Compound & System & Theory & Remark & Detachment energy of hydrogen as a free atom, with the charge state staying at +1 [eV] & Detachment energy of hydrogen as a free atom, with the charge state staying at 0 [eV] & E$_{b}$(H) at E$_{F}$ = E$_{C}$ of a-InGaZnO$_{4}$ (vs. free H atom, E$_{b}$ > 0 means bound) [eV] \\
\hline
an O vacancy with added H near the interface of amorphous SiO2 on amorphous InGaZnO4 & 5.6 Å into the amorphous SiO2 from interface 2 & HSE06 & one site in one model; not checked against measurements & 3.95 & 0.84 & 1.97 \\